Simulation summary

cubic CsNa2As (Fm-3m) by AM05 => VRH Young's modulus 24.20 GPa, polycrystalline Poisson's ratio ν (Hill average) 0.309
rhombohedral CaHgSe2 (R-3m) by GGA-PBEsol (remark: doubtful: the cell is unstable against strain in DFT) => VRH Young's modulus 58.28 GPa, polycrystalline Poisson's ratio ν (Hill average) 0.348, longitudinal wave velocity of the polycrystalline aggregate 3.697 km s⁻¹, vt (polycrystal) 1.786 km s⁻¹, Debye temperature derived from elastic moduli 206.0 K